First-principles data

Crystal, Symmetry, Method, Direct absorption onset at α = 1 μm⁻¹ [eV], Calculated onset energy in excess of the band gap E_g [eV], Direct absorption onset at α = 10 μm⁻¹ [eV], α_dir(589 nm) [per μm], Photovoltaic efficiency limit of a 0.5 μm film from direct optical transitions [%]
Y2GeO4(CO3), P-1, r2SCAN shifted to the HSE06 gap, 6.60, 0.36, 7.40, 0.00, 0.0